* GeIn2S4 in Pnma, (301) face, top layer 2 S, then 2 S and In, from the bulk band edges: r2SCAN EA 5.1 eV
* CuGaSTe in Cc, (11-1) face, top layer Cu, then S, from the bulk band edges: HSE06 EA 4.0 eV